WC predicts that intermetallic VFeIrPt in No. 47 (remark: doubtful) has a density of states within about 0.2 eV of the Fermi energy of 0.741 states/eV per atom, a mean carrier speed at the Fermi energy of 3.072 10⁵ m/s, a spin polarization near EF of -33.29 % and a largest single-site spin moment (m_max) of 2.188 μ_B.

PBEsol predicts that intermetallic VPt2Ga in No. 225 has a density of states within about 0.2 eV of the Fermi energy of 1.173 states/eV per atom, a mean carrier speed at the Fermi energy of 2.605 10⁵ m/s, a spin polarization near EF of 47.92 % and a largest single-site spin moment (m_max) of 1.438 μ_B.

BEEF-vdW predicts that intermetallic HfPdCuGa2 in No. 119 (lattice parameters set to HfPdCuSi2 values) has a density of states within about 0.2 eV of the Fermi energy of 0.621 states/eV per atom.

LDA gives intermetallic MgHfBi in No. 129 a density of states within about 0.2 eV of the Fermi energy of 0.320 states/eV per atom.

PBEsol gives intermetallic Au3Cu2Sn in No. 155 a density of states within about 0.2 eV of the Fermi energy of 0.366 states/eV per atom, a free-carrier plasma energy averaged over all directions of 5.683 eV, an in-plane Drude plasma frequency of 5.399 eV, an intraband plasma energy for polarisation parallel to the c axis of 6.213 eV, an orientation-averaged ρλ product of 12.78 10⁻¹⁶ Ω m² and an in-plane ρλ product of 14.21 10⁻¹⁶ Ω m².

PBEsol+SOC predicts that intermetallic AlZr in No. 129 has a density of states within about 0.2 eV of the Fermi energy of 0.875 states/eV per atom and a mean carrier speed at the Fermi energy of 3.622 10⁵ m/s.

WC predicts that Ti2MoNi in P4/mmm has a density of states within about 0.2 eV of the Fermi energy of 0.936 states/eV per atom and a mean carrier speed at the Fermi energy of 2.919 10⁵ m/s.

BEEF-vdW gives Zr2N in P-3m1 a density of states within about 0.2 eV of the Fermi energy of 1.015 states/eV per atom, a mean carrier speed at the Fermi energy of 2.492 10⁵ m/s, a free-carrier plasma energy averaged over all directions of 3.880 eV, an in-plane Drude plasma frequency of 3.755 eV, an intraband plasma energy for polarisation parallel to the c axis of 4.120 eV and an orientation-averaged ρλ product of 9.997 10⁻¹⁶ Ω m².

r2SCAN predicts that Nb3Mo3PtAl in R3 (remark: doubtful: the average over energy may be far from the value at the Fermi level itself, and can even change the other way) has a density of states within about 0.2 eV of the Fermi energy of 1.149 states/eV per atom.

HSE06 gives D022 niobium trialuminide (under biaxial strain of -2.4% in the (110) plane, other dimensions fixed) a density of states within about 0.2 eV of the Fermi energy of 0.111 states/eV per atom, an energy relative to the unstrained structure of 22.01 meV per atom and a mean in-plane normal stress in the tension-positive convention of -9.902 GPa.

r2SCAN+rVV10 predicts that barium cobalt gold nitride (Ba2CoAuN) in No. 123 (under 3 GPa) has a density of states within about 0.2 eV of the Fermi energy of 0.417 states/eV per atom.

LDA gives rubidium potassium mercury phosphide (RbKHgP) in No. 186 a density of states within about 0.2 eV of the Fermi energy of 0.736 states/eV per atom.

r2SCAN predicts that intermetallic La3Zn2Ga in No. 123 (under biaxial strain of +1.5% in the (100) plane, other dimensions fixed) has a density of states within about 0.2 eV of the Fermi energy of 1.052 states/eV per atom, an energy relative to the unstrained structure of 4.015 meV per atom and a mean in-plane normal stress in the tension-positive convention of 1.573 GPa.

PBEsol gives Ti2GaN in P63/mmc a density of states within about 0.2 eV of the Fermi energy of 0.409 states/eV per atom.

PBEsol predicts that barium nickel silicide (Ba2NiSi3) in No. 25 has a density of states within about 0.2 eV of the Fermi energy of 0.630 states/eV per atom, a Voigt–Reuss–Hill shear modulus of 35.75 GPa, a Hill-averaged Young's modulus of 90.09 GPa, a free-carrier plasma energy averaged over all directions of 3.026 eV, an orientation-averaged ρλ product of 19.68 10⁻¹⁶ Ω m² and a Poisson's ratio (Voigt–Reuss–Hill average) of 0.260.

LAK predicts that molybdenum zirconium nitride (MoZr2N) in No. 71 has a density of states within about 0.2 eV of the Fermi energy of 0.667 states/eV per atom and a mean carrier speed at the Fermi energy of 2.892 10⁵ m/s.

r2SCAN gives intermetallic Mg2Co3Ga in No. 166 a density of states within about 0.2 eV of the Fermi energy of 0.332 states/eV per atom, a spin polarization near EF of -23.30 % and a largest single-site spin moment (m_max) of 1.604 μ_B.

SCAN+rVV10 gives AlB3As4 in No. 160 (lattice parameters set to AlB3P4 values) a density of states within about 0.2 eV of the Fermi energy of 0.099 states/eV per atom.

LDA gives intermetallic Cd3Cu in No. 123 (remark: doubtful) a density of states within about 0.2 eV of the Fermi energy of 0.375 states/eV per atom and a mean carrier speed at the Fermi energy of 10.07 10⁵ m/s.

r2SCAN-L predicts that intermetallic CuAl3 in No. 129 has a density of states within about 0.2 eV of the Fermi energy of 0.331 states/eV per atom.

HSE06 predicts that Hg2SeTe in No. 59 (lattice parameters set to Sn2SeTe values) (remark: doubtful) has a density of states within about 0.2 eV of the Fermi energy of 0.467 states/eV per atom.

PBEsol predicts that LaYCo in Immm (+0.8% uniaxial strain along [100]) has a density of states within about 0.2 eV of the Fermi energy of 0.951 states/eV per atom, an energy relative to the unstrained structure of 0.390 meV per atom and a tension-positive uniaxial stress of 0.617 GPa.

r2SCAN+rVV10 predicts that La4CuIn3 in Pmm2 has a density of states within about 0.2 eV of the Fermi energy of 0.831 states/eV per atom.

r2SCAN+rVV10 predicts that intermetallic SnAuAgIn in No. 119 has a density of states within about 0.2 eV of the Fermi energy of 0.353 states/eV per atom.